Simulation summary

r2SCAN+rVV10 gives Zn2ZrTiTe6 (space group Pm, #6) an atomic volume of 29 Å3/atom.
r2SCAN predicts that ordered In2.5Al0.5O2 (space group P-3m1, #164) has a heat of formation of -1.6 eV per atom.
r2SCAN predicts that FeAgAl2 (space group C2/m, #12) has an atomic volume of 14 Å3/atom.
r2SCAN+U gives CoTa2O6 (space group P42/mnm, #136) a heat of formation of -2.8 eV per atom.
r2SCAN gives CaNb16O40 (space group I4/mmm, #139) an atomic volume of 14 Å3/atom.
r2SCAN+rVV10 predicts that AuGaSiO5 (space group C2/m, #12) has a heat of formation of -1.8 eV per atom.
r2SCAN predicts that Hf2Nb2Mn6GaAl (space group P-3m1) has a K0 of 101 GPa.
r2SCAN predicts that TaSn (space group R-3m, #166) has a magnetic moment of 0.0 μB per atom.